DFT results

With DFT-HSE06, we obtain for the calcium–boron complex (CaAl–BAl) in wurtzite aluminum nitride (charge 0, spin 1/2, about Cs symmetry, nucleus: Al with 4 N at 1.88 to 1.90 Å, 4.59 Å from the atom with the most spin, mean of 2 alike) an e²qQ/h of ²⁷Al of 1.02 MHz, a nuclear quadrupole coupling asymmetry η of 0.83, a spin density integrated over the atom's Voronoi cell of 0.004 electrons, a PAW-sphere p spin population of the atom of 0.002 electrons and a d-orbital spin population in the atom's PAW sphere of 0.001 electrons.